DFT results

crystal	symmetry	system	measured	theory	remark	result
BaS	P63mc	-	-	r²SCAN	doubtful: the cell is unstable against strain in DFT	elastic tensor component C11 35.63 GPa; elastic tensor component C12 55.32 GPa; elastic tensor component C13 7.09 GPa; elastic tensor component C33 45.58 GPa; elastic tensor component C44 10.16 GPa
trigonal NbPt₃S₃Se₅	P3m1	uniaxially strained by +2.25% along [0001], zero transverse strain	-	HSE06+D3(BJ)	-	calculated Eg 0.00 eV
tetragonal W₃MoO₁₂	I4mm	-	-	r²SCAN	-	a-axis lattice constant 7.511 Å; lattice constant c 7.964 Å; theoretical density 6.206 g/cm^3; longest Mo bond length in the first coordination shell 1.895 Å
tetragonal CrGeAl₂	I4/mmm	-	-	GGA-PBEsol	-	a-axis lattice constant 3.750 Å; lattice constant c 8.120 Å; theoretical density 5.194 g/cm^3; average nearest-neighbor distance ⟨dNN⟩ 2.652 Å; minimum first-shell distance around Al 2.652 Å; longest Al bond length in the first coordination shell 2.763 Å
TaW3Ir2	Cmmm	-	-	MACE-MPA-0 (machine-learned potential)	-	formation energy from the elements -0.18 eV atom⁻¹
trigonal SnMoS₂Se₂	P-3m1	-	-	RPA@r2SCAN	doubtful: it includes the strain energy of another functional's geometry	formation energy from the elements -0.50 eV atom⁻¹
rhombohedral SnSb₃	R-3m	-	-	MS-PBEl	-	density of states within about 0.2 eV of the Fermi energy 0.396 states/eV per atom
orthorhombic CaMgTa₄O₁₀	Amm2	-	-	HSE06	-	V/N 14.9 A^3/atom
rhombohedral Ba₄O₃	R-3m	4 GPa	-	GGA-PBEsol	-	density of states within about 0.2 eV of the Fermi energy 0.351 states/eV per atom
trigonal NaCaSbCl₆	P312	-	-	r²SCAN	-	formation energy from the elements -1.81 eV atom⁻¹
orthorhombic In₃AlN₂Sb₂	Pmm2	-	-	HSE03	-	calculated Eg 0.00 eV
monoclinic BiSeCl	P2₁/m	-	-	PBE0	-	calculated minimum direct band gap 2.952 eV; median of the energy distribution of optical transitions 5.735 eV
rhombohedral Cd₂Zn₂STe₃	R3m	same cell size and shape as Hg₂Zn₂STe₃	-	r²SCAN	-	average nearest-neighbor distance ⟨dNN⟩ 2.622 Å; mean distance d_avg of the 4 nearest atoms from the Cd site 2.750 Å
CuGaSiTe4	I-4	-	-	HSE06	-	calculated Eg 1.83 eV
cubic Hf₄B₃C	Pm-3m	-	-	GGA-PBEsol	-	bulk modulus 198 GPa
orthorhombic LiAgAl₂Sn₂Se₈	Imm2	uniaxially strained by +1.5% along [001]	-	HSE06	-	calculated Eg 0.83 eV
rhombohedral K₂ScTlCl₆	R3	-	-	PET-MAD-S 1.6+D3(BJ) (machine-learned potential)	-	V/N 30.3 A^3/atom
orthorhombic Cd₄SSe₃	Pmm2	-	-	BLYP+D3(BJ)	-	V/N 27.4 A^3/atom
trigonal CoNi₃Cu₂	P3m1	uniaxially strained by -1.2% along [11-20]	-	EAM (force field)	-	V/N 11.2 A^3/atom
rhombohedral Fe₂PtNi₃	R-3m	-	-	EAM (force field)	-	lowest q = 0 optical phonon frequency ν_opt (minus sign if imaginary) 74.43 cm⁻¹
Ti2Cu2WRu3	P4mm	-	-	HSE06	-	V/N 13.9 A^3/atom
orthorhombic In₂Ga₃As₅	Imm2	-	Ga0.6In0.4As (alloy, F-43m): band gap = 0.9 eV (polycrystal, direct, n-type, extrapolated to 0 K, optical absorption)	evGW0@r2SCAN	-	calculated Eg 0.87 eV
monoclinic NbW₂S₅Te	Cm	biaxially strained by -1.5% in the (010) plane	-	GFN1-xTB (tight binding)	-	V/N 16.9 A^3/atom
tetragonal Y₅NiSe₄	I4/m	-	-	MACE-MPA-0 (machine-learned potential)	-	bulk modulus 64 GPa